rev-vdW-DF2//r²SCAN+rVV10 gives AlMe2Cl adsorbed on α-cristobalite SiO2(101) with 4.9 NH2 per nm² (coverage 0.61 per nm², intact) (remark: not checked against measurements; counts from the monomer, though the vapour can be largely dimers; the surface is metastable, as it has a lower form) an adsorption energy E_ads (negative = exothermic) of -1.62 eV.
r2SCAN gives the N_O defect in a-In-Ga-O (In/Ga = 3/1) (where the host O had one 1.93 Å bond to Ga and three bonds to In of 2.14, 2.16 and 2.27 Å) (remark: a learned potential made the glass; not checked against measurements, and a related check on crystals missed; a single hole may be bound too weakly; one site in one model) a donor ionization energy (+/0) of 0.25 eV, a (0/−) level's depth below the conduction band minimum of 0.70 eV, a (+/0) level relative to the valence band maximum of 1.07 eV and an acceptor ionization energy (0/−) of 0.62 eV.
r2SCAN gives an In atom (with a share of the trapped electrons; neighbours O at 2.09, 2.15, 2.22 and 2.28 Å; nearest metal In at 2.68 Å; 4.54 Å from the defect) at an O vacancy holding one H (charge -1; as H on metal; the missing O was bonded to 1 In, 1 Ga and 1 Zn; nearest metals Ga at 1.8 Å, Zn at 1.9 Å, In at 2.6 Å, Ga at 2.8 Å and Ga at 3.4 Å) in low-density a-InGaZnO4 model with ρ = 5.53 g·cm⁻³ (remark: such values missed their lab check, which had only other elements; a learned potential made the glass; metals trap two of the electrons, and in HSE06 such forms are almost never as stable as charge +1) a ¹¹⁵In NMR quadrupolar coupling parameter C_Q of -237 MHz and a quadrupolar asymmetry of 0.59.
r²SCAN+rVV10//rev-vdW-DF2 gives SiCl3N(C(CH3)(NCH3))(CH3)* → Me-amd* + SiCl3* on Si-terminated RhSi(011) (MnP-type, b < a < c) (Me-amd: N,N'-dimethylacetamidinate) (remark: not checked against measurements; a lower, chelated state may have been missed) a Δ_rE for separately adsorbed species of -1.15 eV.